Sc6AlGaO2 (space group Fmmm), -1.5% uniaxial strain along [010] | MACE-MPA-0 (machine-learned potential) | V/N 17.1 Å³/atom